Computed values

transition-state theory on r2SCAN+rVV10 predicts that the reaction SiHCl3(g) → SiHCl2* + Cl* (dissociative adsorption) at the two atoms of one dimer (bare Si and bare Si) on Si(001)-(2×1):H with one Sn atom immediately below the reaction site, which is itself not part of the H coverage (slab model with a 2.36 nm² lateral cell) (remark: this method missed its lab check on barriers) has a common logarithm of the barrier-crossing frequency per free site, in s⁻¹, from the gas at 1 Torr and 400 °C of 2.0, a common logarithm of the barrier-crossing frequency per free site, in s⁻¹, from the gas at 1 Torr and 600 °C of 1.9, a common logarithm of the barrier-crossing frequency per free site, in s⁻¹, from the gas at 1 Torr and 800 °C of 1.8, a common logarithm of the barrier-crossing frequency per free site, in s⁻¹, from the gas at 1 Torr and 1000 °C of 1.8, a log₁₀ of the first-order rate constant for reaction from the adsorbed state, in s⁻¹, at 400 °C of 10.4 and a log₁₀ of the first-order rate constant for reaction from the adsorbed state, in s⁻¹, at 600 °C of 10.7.
DFT (PBEsol) gives tetragonal (P42/nmc) Hf0.5Zr0.5O2 with Gd on 6.25% of the cation sites and Ta on 6.25% of the cation sites (stress-free, one quasi-random Hf14Zr14Gd2Ta2O64 cell) (remark: the same calculation in r2SCAN+rVV10 missed its lab check) an energy above the polar orthorhombic phase (Pca2_1) of 33.1 meV per formula unit.
ωB97M-V//ωB97X-D3(BJ) predicts that the gas-phase dissociation Rh(hfac)(C2H4)2 → Rh(hfac)(C2H4) + C2H4 (hfac: hexafluoroacetylacetonato) (remark: not checked against measurements) has a D_0 of 1.68 eV.
PBEsol on HSE06 geometries predicts that interstitial N in β-Ga2O3 (space group C2/m) (charge 0, spin 1/2, about C1 symmetry, nucleus: Ga with 1 N at 1.94 Å and 5 O at 1.95 to 2.15 Å, 1.94 Å from the atom with the most spin) has a ⁶⁹Ga nuclear quadrupole coupling eQV_zz/h of -25.3 MHz and a spin density integrated over the atom's Voronoi cell of 0.000 electrons.
DFT (PBEsol) predicts that t-Hf0.5Zr0.5O2 (space group P42/nmc) with uncompensated vacancies on 1.56% of the O sublattice (on a (111) polar-phase template at 0% epitaxial strain, in its own energetically favored orientation, one Hf16Zr16O63 quasirandom configuration) (remark: not checked against measurements) has a min(apc, bpc, cpc) of 5.052 angstrom, a second-longest pseudocubic lattice parameter of 5.053 angstrom and a pseudocubic long-axis length of 5.177 angstrom.
r2SCAN-D4//ωB97X-D3(BJ) gives the gas-phase ion-pair formation e⁻ + InH(NH2) → InH⁺ + NH2⁻ + e⁻ (remark: not checked against measurements) a reaction threshold energy from thermochemistry at 0 K of 9.05 eV.
RPBE predicts that normal Al-O bond near the interface of a-Al2O3 on a-InGaZnO4 (0.1 Å into the amorphous InGaZnO4 from interface 1, total charge 0, reaction: Al-O + H2 → Al-H + H-O) (remark: one path at one site in one model; the bonds that change differ from those named; a doubtful saddle; no saddle lies above both ends; not checked against measurements) has an energy barrier from the initial state to the transition state of 1.51 eV and a reverse reaction barrier of 0.00 eV.
r2SCAN-D4/SMD//B3LYP-D4 gives the aqueous cleavage of the Si-N bond of Si(NH2)3-NHSiH3 (a cluster model of silicon nitride) by NH2OH (by its O) (extra explicit waters: 3, etchant: 1 M, mechanism: associative) (remark: this method missed its lab check; the change with temperature is unreliable; ωB97M-V's Si-N barriers are far below those from measured etch rates) a base-10 logarithm of the per-bond Eyring rate in s⁻¹ at 80 °C and an etchant concentration of 1 mol L⁻¹ of 2.8.
DD-PBE0 predicts that a-InGaZnO (In:Ga:Zn = 3:1:1) with one O atom replaced by Cl (O site originally coordinated by two Ga at 1.85 and 1.95 Å and one In at 2.16 Å) (remark: a learned potential made the glass; not checked against measurements; one site in one model) has a transition level (+1/−1) below Ec of -1.28 eV.
DD-RSH-CAM predicts that Be on B's site in Al7BN8 (space group Cm) (an ordered alloy) (remark: a lower state may be missing; this method missed its lab check on levels) has a spectral width of the emission at T = 300 K (e⁻ capture, initial q = 0) of 0.72 eV.
PW6B95-D3(BJ)//ωB97X-D3(BJ) predicts that the reaction of RhCl(CO)2 with SiH2Cl2 to form Rh(SiHCl2)(CO)2 and HCl in the gas phase (remark: not checked against measurements; a lower saddle may exist) has a 298 K enthalpy of the transition structure for elementary step 1 of 2 on the singlet PES relative to infinitely separated reactants of -39.8 kJ mol⁻¹.
transition-state theory on ωB97M-V//r2SCAN+rVV10 gives the ligand transfer F* + Al(CH3)3 → CH3* + AlF(CH3)2, which hands CH3 to a top Al atom (originally bonded to 5 F) on α-AlF3(11-20) (1.39 nm² cell) (remark: r2SCAN+rVV10 missed its lab check on barriers; a higher saddle may lie on the way; the products lie above the transition state) a log10 of the first-order rate constant in s⁻¹ for reaction of the adsorbed reactant at 150 °C of 10.2, a log10 of the first-order rate constant in s⁻¹ for reaction of the adsorbed reactant at 250 °C of 10.8 and a log10 of the first-order rate constant in s⁻¹ for reaction of the adsorbed reactant at 350 °C of 11.2.
rev-vdW-DF2//r2SCAN+rVV10 gives the reaction O-SiMe3* + Sn(NMe2)4 → O-Sn(NMe2)3* + SiMe3(NMe2) (inhibitor's displacement; following O-H* + SiMe3(NMe2) → O-SiMe3* + HNMe2; the grafted Si is bonded to one O of the surface) on α-cristobalite SiO2(101) with 4.9 single Si-OH groups per nm² (slab model with a 1.63 nm² lateral cell) (remark: not checked against measurements; a lower path may exist; includes a rearrangement after desorption) an effective energy barrier including the desorption step (largest climb from any state to any later state) of 2.27 eV.
DFT (LDA) predicts that wurtzite AlN containing 8.33 at.% boron relative to total cations ((0001) film, +3% epitaxial strain, one Al44B4N48 SQS supercell, single-domain state) (remark: not checked against measurements) has a piezoelectric coefficient e33 of 2.35 C m⁻², a piezoelectric coefficient e31 of -0.49 C m⁻², a piezoelectric coefficient e15 of -0.07 C m⁻² and an e31,eff of a substrate-clamped thin film of -1.43 C m⁻².
PBE0-D3(BJ)//ωB97X-D3(BJ) predicts that Br-atom loss on electron ionization of gaseous IrCl2Br (products: IrCl2⁺ + Br + 2 e⁻) (remark: not checked against measurements) has a reaction threshold energy from thermochemistry at 0 K of 11.90 eV.
B2GP-PLYP-D3(BJ)//ωB97X-D3(BJ) predicts that the electron-induced heterolytic cleavage PI2 → PI⁺ + I⁻ in the gas phase (remark: not checked against measurements) has a reaction threshold energy from thermochemistry at 0 K of 7.67 eV.
ωB97X-D3(BJ) gives the transition state of the gas-phase ligand exchange MoO2Cl2 + Al(N(CH3)2)3 → MoO2(N(CH3)2)Cl + Al(N(CH3)2)2Cl (singlet pathway, elementary step 1 of 2) a Mo–Cl distance (bond broken in the reaction) of 2.33 angstrom, a Mayer bond order (MBO) of the Mo–Cl bond cleaved during the reaction of 0.93, an Al–N distance (bond broken in the reaction) of 1.89 angstrom, a Mayer bond order (MBO) of the Al–N bond cleaved during the reaction of 0.72, a d(Mo–N) for the bond formed by the reaction of 2.27 angstrom and a MBO(Mo–N) for the bond formed during the reaction of 0.50.
DFT (r2SCAN) gives substitutional Cr solute on the Al site at a coherent (111) twin boundary in cubic scandium trialuminide (space group #221) a μ(Cr) at the nearest site to the fault plane of 3.51 μ_B and a local magnetic moment on Cr in the bulk-like region away from the fault of 3.56 μ_B.
transition-state theory on ωB97M-V//r2SCAN+rVV10 predicts that (dimethylamino)trimethylsilane adsorbed on hydroxylated (-111) surface of monoclinic ZrO2, with 4.5 bridging OH groups per nm² (1.33 nm² of surface per supercell) (remark: not checked against measurements; includes a rearrangement of the surface) has an Arrhenius activation energy for molecular desorption (250 °C) of 1.09 eV, a base-10 logarithm of the rate constant for desorption of the intact molecule in s⁻¹ at 150 °C of 6.0, a base-10 logarithm of the rate constant for desorption of the intact molecule in s⁻¹ at 250 °C of 8.5, a base-10 logarithm of the rate constant for desorption of the intact molecule in s⁻¹ at 350 °C of 10.2 and a base-10 logarithm of the rate constant for desorption of the intact molecule in s⁻¹ at 450 °C of 11.4.
r2SCAN-D4//ωB97X-D3(BJ) predicts that the reactant complex of the gas-phase oxidative addition Ru(CH3)Cp(CO) + SiH2Cl2 → RuH(SiHCl2)(CH3)Cp(CO) (2S+1 = 1) (remark: not checked against measurements) has an enthalpy change from the free reactants at 298 K of -52.1 kJ mol⁻¹.
DFT (r2SCAN) gives an In atom (with a share of the trapped electrons; neighbours O at 2.11, 2.16 and 2.34 Å; nearest metal Ga at 2.65 Å; 2.75 Å from the defect) at interstitial H (charge -1; as a hydroxyl; nearest metals Ga at 2.3 Å, In at 2.5 Å, In at 2.7 Å, In at 2.9 Å and Zn at 3.2 Å) in amorphous In-Ga-Zn oxide (In:Ga:Zn = 2:2:1) (remark: such values missed their lab check, which had only other elements; a learned potential made the glass; metals trap two of the electrons, and in HSE06 such forms are almost never as stable as charge +1; the sign means little, as η is near 1) a ¹¹⁵In quadrupolar coupling constant C_Q of 333 MHz and an asymmetry parameter η of the electric field gradient tensor of 0.93.
scalar-relativistic r2SCAN predicts that the isolated neutral Zr–Ba diatomic system (lowest state identified, atoms colliding head-on, vs. initial relative kinetic energy) (remark: not checked against measurements) has a closest-approach distance at 300 eV of 0.976 angstrom, a closest-approach distance at 1000 eV of 0.709 angstrom and a closest-approach distance at 3000 eV of 0.507 angstrom.
r2SCAN-D4//ωB97X-D3(BJ) predicts that the loss of NH2 from IrF(NH2) to give IrF in the gas phase (remark: not checked against measurements; includes a large, rough spin-orbit shift; a ground state's spin is unsure) has a D_0 of 3.80 eV.
r2SCAN+rVV10//rev-vdW-DF2 predicts that the loss of one H atom from adsorbed BH2N(CH3)2 to the Mo(111) surface, leaving BHN(CH3)2* and H* (remark: the same calculation in rev-vdW-DF2 missed its lab check) has a reaction barrier measured from the adsorbed reactant of 0.18 eV and a transition-state energy relative to the gas-phase reactant of -2.03 eV.
r2SCAN+rVV10//rev-vdW-DF2 gives O-assisted conversion of the EtCp ligand on Ir(111) (EtCp* + O* → cyclo[C(CHCH3)CHCHCHCH]* + OH*) (remark: the same calculation in rev-vdW-DF2 missed its lab check; the barrier may be too low, as DFT didn't follow the whole path) a ΔE‡ from the separately adsorbed reactants of 1.13 eV.
RPBE + dilute-defect thermodynamics predicts that the V_Al defect in hexagonal Zr4Al3 (space group #191) (remark: not checked against measurements) has an E_f,eff (low T, stoichiometric composition) of 1.87 eV.
harmonic transition-state theory on RPBE//rev-vdW-DF2 predicts that the loss of one H atom from adsorbed CH3CCH to the Ru(0001) surface, leaving CH3CC* and H* has a log10(kf/s⁻¹) at 200 °C of 7.4, a log10(kf/s⁻¹) at 300 °C of 8.5, a log10(kf/s⁻¹) at 400 °C of 9.2, a log₁₀(k_−1/s⁻¹), reverse step, per site with θ = 1 for each reacting adsorbate, T = 300 °C of 6.9 and a log10 γ at 300 °C, γ = reaction probability per gas-surface collision of 0.0.
DFT (r2SCAN) gives S on N's site next to a vacancy of N in rock-salt TiN (space group Fm-3m) (in the lowest form on its migration path) (remark: a rival form or path lies close; not checked against measurements) a lowest principal value of the force dipole tensor (positive when it dilates the crystal) of 18.0 eV, a median of the three elastic dipole tensor eigenvalues (positive when the crystal tends to expand) of 19.9 eV and a largest principal value of the elastic dipole tensor (positive for lattice expansion) of 21.6 eV.
RPBE predicts that a vanadium substitutional on Ni in CsCl-type nickel monoaluminide (remark: not checked against measurements) has a V_rel of 6.5 Å³, an on-site magnetic moment of the solute of 1.9 μ_B, a defect-induced change in total magnetic moment of 2.6 μ_B, a slope of the defect formation energy versus biaxial strain in the (001) plane (tensile positive) of -42 meV/% and a strain derivative of the defect formation energy under uniaxial tension along [100] of -13 meV/%.
r2SCAN+rVV10 gives N adsorbed on clean Al(111), coverage 1.2 nm⁻² (periodic surface cell, 0.83 nm² in area) (remark: a rebuilt layer, which a real surface needn't reach) a mean QTAIM (Bader) atomic charge of surface Al in the modified surface, 1 added N attached of 0.63 e, a mean d(Al–Al) of intact back bonds, pre-modification, surface Al receiving 1 added N of 2.835 angstrom and a mean bond distance from surface Al carrying 1 added N to its back-bonded Al neighbors, intact bonds, after modification of 2.844 angstrom.
B2GP-PLYP-D3(BJ)//ωB97X-D3(BJ) gives the gas-phase ion-pair formation e⁻ + TiH2F → TiHF⁺ + H⁻ + e⁻ (remark: not checked against measurements) a reaction threshold energy from thermochemistry at 0 K of 9.75 eV.
PBE0-D3(BJ) on r2SCAN+rVV10 geometries predicts that the reaction Si-N + H2S → Si-SH + H-N of one molecule with one Si-N bond in hydrogenated amorphous silicon carbonitride (SiCN:H) with 39% H (modelled as Si36N22C28H54) (lowest found in a search over such bonds) (remark: barely checked against measurements; the glass is a bond-switching model; probably about 0.2 eV too low, to judge by coupled cluster on molecules; not counting bonds whose product is barely a minimum; the attacked bond doesn't fully break; a higher saddle may lie on the way) has a transition-state energy relative to the gas-phase molecule and pristine glass of 0.06 eV.